First-principles data

An ordered monolayer of the phosphonic acid C18H39O3P (R-PO(OH)2 → RPO3H* + ½ H2, R = octadecyl) on bare Ti(0001) surface (2-molecule cell, 3.85 molecules/nm²) was studied in r2SCAN+rVV10 on rev-vdW-DF2 geometries (remark: this kind of calculation missed its lab check; r2SCAN+rVV10's magnetism here may be an artefact; such changes were mostly too negative; a packing that reacted further is lower, so the layer may not last; without spin, though the layer may be magnetic), where its change in work function on coating equals -2.50 eV.

Within BEEF-vdW on rev-vdW-DF2 geometries, an ordered monolayer of the thiol C18H38S (R-SH → RS* + ½ H2, R = octadecyl) on bare RuAl(110) (3.19 molecules per nm², 2 per cell) (remark: this kind of calculation missed its lab check; r2SCAN+rVV10's magnetism here may be an artefact; such changes were mostly too negative) is found to have a change in work function on coating of -0.94 eV.

An ordered monolayer of the sulfonic acid C12H26O3S (R-SO3H → RSO3* + H*, R = dodecyl, H* on a surface anion) on clean rutile TiO2(110) (1-molecule cell, 2.61 molecules/nm²) was studied in optB88-vdW on rev-vdW-DF2 geometries (remark: this kind of calculation missed its lab check; sensitive to the slab's thickness; such changes were mostly too negative), where its change in work function on coating (the step in the vacuum level, with no band bending) equals -0.69 eV.

Within BEEF-vdW on rev-vdW-DF2 geometries, an ordered monolayer of the alkyne C12H5F17 (R-C≡CH → RCC* + ½ H2, R = 1H,1H,2H,2H-perfluorodecyl) on bare Ni(111) surface (1-molecule cell, 2.75 molecules/nm²) (remark: this kind of calculation missed its lab check; such changes were mostly too negative) is found to have a change in work function on coating of 0.31 eV.

Within rev-vdW-DF2, an ordered monolayer of the carboxylic acid C13H26O2 (R-COOH → RCOO* + ½ H2, R = dodecyl) on bare Nb(110) surface (2-molecule cell, 3.72 molecules/nm²) (remark: this kind of calculation missed its lab check; such changes were mostly too negative; a carboxylate has bent over, and binds through its carbon too) is found to have a change in work function on coating of -1.02 eV.

An ordered monolayer of the amine C4H11N (R-NH2 → RNH2*, R = butyl) on bare Au(111) (5.49 molecules per nm², 2 per cell) was studied in r2SCAN+rVV10 on rev-vdW-DF2 geometries (remark: this kind of calculation missed its lab check; such changes were mostly too negative; without the herringbone reconstruction; not every molecule is bonded to the surface), where its change in work function on coating equals -2.18 eV.

An ordered monolayer of the alcohol C8H18O (R-OH → RO* + H*, R = octyl, H* on a surface anion) on clean (10-10) facet of GaN (2-molecule cell, 4.06 molecules/nm²) was studied in rev-vdW-DF2 (remark: this kind of calculation missed its lab check; such changes were mostly too negative), where its change in work function on coating (the step in the vacuum level, with no band bending) equals -0.33 eV.

An ordered monolayer of the phosphonic acid C8H19O3P (R-PO(OH)2 → RPO3* + H2, R = octyl) on bare Ir(111) (3.93 molecules per nm², 1 per cell) was studied in optB88-vdW on rev-vdW-DF2 geometries (remark: this kind of calculation missed its lab check; such changes were mostly too negative; noisy by about 0.05 eV), where its change in work function on coating equals -1.65 eV.

Within rev-vdW-DF2, an ordered monolayer of the alcohol C18H38O (R-OH → RO* + ½ H2, R = octadecyl) on bare Cu(100) surface (2-molecule cell, 5.26 molecules/nm²) (remark: this kind of calculation missed its lab check; such changes were mostly too negative) is found to have a change in work function on coating of -1.34 eV.

An ordered monolayer of the alkyne C6H10 (C-H* + R-C≡CH → C-CH=CHR*, R = butyl) on diamond(111) fully terminated by H, one H per top-layer C atom (1-molecule cell, 4.56 molecules/nm²) was studied in BEEF-vdW on rev-vdW-DF2 geometries (remark: this kind of calculation missed its lab check; such changes were mostly too negative), where its change in work function on coating (the step in the vacuum level, with no band bending) equals -0.47 eV.

An ordered monolayer of the silanetriol C6H7F9O3Si (O-H* + R-Si(OH)3 → O-Si(OH)2R* + H2O, R = 1H,1H,2H,2H-perfluorohexyl) on (0001)-oriented α-Al2O3 with a hydroxylated surface (15.3 bridging OH sites/nm²) (2-molecule cell, 3.41 molecules/nm²) was studied in rev-vdW-DF2 (remark: this kind of calculation missed its lab check; such changes were mostly too negative; the silanes aren't cross-linked), where its change in work function on coating (the step in the vacuum level, with no band bending) equals 1.29 eV.

An ordered monolayer of the carboxylic acid C13H23F3O2 (R-COOH → RCOO* + ½ H2, R = 12,12,12-trifluorododecyl) on bare Rh(111) surface (1-molecule cell, 4.02 molecules/nm²) was studied in rev-vdW-DF2 (remark: this kind of calculation missed its lab check; such changes were mostly too negative), where its change in work function on coating equals -0.21 eV.

An ordered monolayer of the carboxylic acid C7H5F9O2 (R-COOH → RCOO* + H*, R = 1H,1H,2H,2H-perfluorohexyl, H* on a surface anion) on bare AlN(10-10) (3.24 molecules per nm², 1 per cell) was studied in optB88-vdW on rev-vdW-DF2 geometries (remark: this kind of calculation missed its lab check; such changes were mostly too negative), where its change in work function on coating (the step in the vacuum level, with no band bending) equals -0.04 eV.

An ordered monolayer of the phosphonic acid C4H11O3P (R-PO(OH)2 → RPO3H* + ½ H2, R = butyl) on bare Pt(111) surface (1-molecule cell, 5 molecules/nm²) was studied in rev-vdW-DF2 (remark: this kind of calculation missed its lab check; such changes were mostly too negative; includes a rearrangement of the surface), where its change in work function on coating equals -2.35 eV.

An ordered monolayer of the thiol C11H22S (R-SH → RS* + H*, R = undec-10-enyl, H* on a surface anion) on bare (001) surface of the monoclinic polymorph of HfO2 (1-molecule cell, 3.79 molecules/nm²) was studied in r2SCAN+rVV10 on rev-vdW-DF2 geometries (remark: this kind of calculation missed its lab check; such changes were mostly too negative; the surface may rebuild to a lower form), where its change in work function on coating (the step in the vacuum level, with no band bending) equals -0.16 eV.

Within optB88-vdW on rev-vdW-DF2 geometries, an ordered monolayer of the carboxylic acid C7H5F9O2 (R-COOH → RCOO* + H*, R = 1H,1H,2H,2H-perfluorohexyl, H* on a surface anion) on uncoated wurtzite-phase ZnO (10-10) (2-molecule cell, 2.39 molecules/nm²) (remark: this kind of calculation missed its lab check; such changes were mostly too negative) is found to have a change in work function on coating (the step in the vacuum level, with no band bending) of 0.33 eV.

Within r2SCAN+rVV10 on rev-vdW-DF2 geometries, an ordered monolayer of the phosphonic acid C8H19O3P (R-PO(OH)2 → RPO3H* + H*, R = octyl, H* on a surface anion) on clean rutile GeO2(110) (3-molecule cell, 4.2 molecules/nm²) (remark: this kind of calculation missed its lab check; sensitive to the slab's thickness; such changes were mostly too negative; not every molecule is bonded to the surface; a proton has passed between the heads, so the equation gives their average form) is found to have a change in work function on coating (the step in the vacuum level, with no band bending) of -2.46 eV.

An ordered monolayer of the phosphonic acid C12H27O3P (R-PO(OH)2 → RPO3H* + ½ H2, R = dodecyl) on bare Ag(111) surface (2-molecule cell, 3.97 molecules/nm²) was studied in r2SCAN+rVV10 on rev-vdW-DF2 geometries (remark: this kind of calculation missed its lab check; such changes were mostly too negative), where its change in work function on coating equals -0.50 eV.

Within r2SCAN+rVV10 on rev-vdW-DF2 geometries, an ordered monolayer of the thiol C11H24OS (R-SH → RS* + ½ H2, R = 11-hydroxyundecyl) on bare NiAl(110) (4.33 molecules per nm², 1 per cell) (remark: this kind of calculation missed its lab check; such changes were mostly too negative) is found to have a change in work function on coating of -1.23 eV.